With PET-OMat-S (machine-learned potential), we obtain for Pt3Ni4 in C2/m, No. 12 a V/N of 13.1 Å³/atom.